Computed values

A surface Hf atom (bonded to 6 O, and to O of the adsorbate; 1.6 Å below the adsorbate-free surface's top heavy atom) beside intact adsorbed SiMe3(OMe) on hydroxylated monoclinic HfO2(-111), with 2.3 terminal OH and 2.3 bridging OH per nm² (coverage 0.76 per nm²) was studied in r2SCAN+rVV10 (remark: at best metastable, as a reacted form is lower), where its shortest bond length Hf-O equals 2.05 Å, its longest bond length Hf-O equals 2.21 Å and its bond length Hf-O (to the adsorbate) equals 2.32 Å.